the [WO2Cl(OH)2(H2O)]⁻/[WOCl(OH)4]²⁻ redox couple in water was studied in ωB97M-V/SMD//B3LYP-D4 with no outer waters and a literature proton hydration energy (remark: this method missed its lab check; the method's mean absolute error on like measurements is 0.49 V), where its standard redox potential (vs. SHE) equals -1.09 V.

Within CCSD(T)//ωB97X-D3(BJ), the gas-phase dissociation TeCl(OtBu) → TeCl + OtBu (remark: not checked against measurements) is found to have a 0 K bond dissociation energy of 2.42 eV.

Within r2SCAN with HSE06 band edges, Ag_i in monoclinic B4C (boron carbide) (space group #8) (remark: a lower state may be missing; such peaks were too low in GaN) is found to have a PL band maximum ħω_max for radiative capture of a VBM hole in charge state -1 of 1.65 eV.

Within r2SCAN on r2SCAN+rVV10 geometries, intact adsorbed Sn(NMe2)4 on pristine MgO (100) facet (coverage 0.71 per nm²) is found to have an adsorbate-induced VL shift vs. the surface before adsorption of -0.07 eV.